a Si dangling bond (backed by two O and one Si) near the interface of SiO2 on Si(111), 1.4 Å into the amorphous SiO2 from interface 1, total charge 0, reaction: Si• + H2 → Si-H + H
functional: RPBE
remark: one path at one site in one model; the released atom ends up bonded, not free; an end point may not be fully relaxed; more than one step, with one saddle converged; the same calculation in HSE06 missed its lab check
transition-state energy relative to the isolated neutral dangling bond and gas-phase H<sub>2</sub>: 0.83 eV

6-atom Rh cluster on α-cristobalite SiO<sub>2</sub>(101) with 4.9 Cl per 100 Å², lowest total energy among the structures sampled, no cluster-surface reaction
functional: r2SCAN+rVV10
remark: this method missed its lab check; may include a change of the surface itself; an atom lies within the surface; rests on an intact structure that is metastable against reacting with the surface
energy released per atom when isolated adatoms aggregate into the cluster (positive if exothermic): 1.71 eV
reaction energy for cluster(N) → cluster(N−1) + isolated adatom, all adsorbed: 2.27 eV
E<sub>form</sub> per atom (vs. bulk metal): 2.64 eV
mean adsorption energy per atom relative to free atoms (positive = exothermic): 3.15 eV
E_4 + E_2 − E<sub>N</sub> (adsorbed clusters, N the total number of atoms): 3.76 eV
E_3 + E_3 − E<sub>N</sub> (adsorbed clusters, N the total number of atoms): 5.10 eV

bare Mo(110), MoO2Cl2 adsorbed, 1.12 nm² cell
functional: r2SCAN+rVV10
remark: a structure isn't fully relaxed; the adsorbed molecule has a nearly broken bond
Δμ per cell on adsorption (positive for positive end outward): 0.09 e Å
adsorbate-induced work function shift: -0.19 eV
ZPE correction to the adsorption energy: -0.02 eV
ΔS<sub>ads</sub>^harm at 250 °C, 1 bar: -190 J/(mol K)

gaseous Si(OH)(OEt)2, name: diethoxo(hydroxo)silicon
functional: ωB97M-V//ωB97X-D3(BJ)
E(cation//cation) − E(cation//neutral): -1.60 eV
energy change of the anion on relaxation from the neutral geometry: -0.95 eV

reaction Ru(C6H6)(chd)* → Ru(cyclo[CCHCHCHCHCH])(chd)* + H* on Ru(0001) precovered with 5.0 O per nm², 1.59 nm² cell, chd: 1,3-cyclohexadiene
functional: optB88-vdW//rev-vdW-DF2
remark: the same calculation in rev-vdW-DF2 missed its lab check on clean surfaces' barriers
activation energy from the adsorbed reactant: 0.58 eV
transition-state energy relative to that on the clean surface, both referenced to the gas phase: -0.04 eV

IrF<sub>5</sub> on the Si-terminated IrSi(011) surface (axes b < a < c)
functional: r2SCAN+rVV10//rev-vdW-DF2
remark: the same calculation in rev-vdW-DF2 missed its lab check; some starts fell apart, so it may be short-lived
energy of adsorption (negative = exothermic): -6.37 eV
ΔE<sub>f</sub> (vs. Ir(s), HF(g), H<sub>2</sub>(g)): -0.05 eV

abstraction ScCl<sub>3</sub>(g) + CH<sub>3</sub>(g) → ScCl<sub>2</sub>(g) + CH<sub>3</sub>Cl(g)
functional: PW6B95-D3(BJ)//ωB97X-D3(BJ)
remark: the same calculation in ωB97M-V missed its lab check on transition metals' reaction enthalpies
enthalpy change of the reaction at 298 K: 141.5 kJ/mol

cubic Ni (nickel) [Fm-3m, cubic], vacancy-trapped oxygen, FM order, CN(O–Ni) = 4
functional: RPBE
lowest of the three local vibrational mode energies of O (host atoms fixed): 33 meV
ħω_2 of O in the frozen host (ω<sub>1</sub> ≤ ω<sub>2</sub> ≤ ω<sub>3</sub>): 37 meV
highest vibrational mode energy ħω of O (host atoms fixed): 37 meV

reaction Ru(s) + SiH(CH3)3(g) → RuSi(s) + 1/2 C(s) + 5/2 CH4(g)
functional: optB88-vdW//rev-vdW-DF2
remark: not checked against measurements
reaction energy from total electronic energies: -1.34 eV
reaction Gibbs energy at 200 °C with all gaseous species at partial pressures of 1 bar: -2.07 eV
reaction Gibbs energy at 300 °C with all gaseous species at partial pressures of 1 bar: -2.23 eV
reaction Gibbs energy at 400 °C with all gaseous species at partial pressures of 1 bar: -2.37 eV

hcp cobalt metal [P6<sub>3</sub>/mmc, hexagonal], diffusion of interstitial F, path: the lowest for long-range travel
functional: RPBE
remark: a rival form or path lies close; this method missed its lab check
volume of migration, defined as +∂E<sub>m</sub>/∂p: 0.0 Å^3
biaxial strain sensitivity of the activation energy for migration, (001) plane, tension positive: 8 meV/%
min. dE_m/dε over orientations (uniaxial stress ∥ [100], tensile ε > 0): -34 meV/%
maximum strain derivative of the migration barrier over orientations, uniaxial stress along [100] (tensile strain positive): 20 meV/%

interstitial O in a-InGaZnO<sub>4</sub> cooled at a rate of 3 K ps⁻¹, at a site where it rests at charge 0 as a peroxide ion, with O bonded to Zn at 1.97 Å, Ga at 2.11 Å, In at 2.29 Å, and O bonded to Zn at 2.08 Å, Zn at 2.14 Å
functional: r2SCAN meta-GGA
remark: a learned potential made the glass; not checked against measurements, and a related check on crystals missed; a single hole may be bound too weakly; one site in one model
(-1/-2) thermodynamic transition level below the conduction band edge: 0.85 eV
(-1/-2) thermodynamic transition level above the valence band edge: 0.63 eV

gallium zinc oxide (amorphous, 5 Ga per 1 Zn), O atom (neighbours Ga at 1.84 Å (which has 4 O), Ga at 1.87 Å (4 O), Ga at 1.93 Å (5 O)), sample 2, generated by quenching, no defect introduced
functional: r2SCAN ΔSCF
remark: not checked against measurements; a learned potential made the glass
O 1s core-level binding energy shift relative to the O average in the defect-free film: 0.10 eV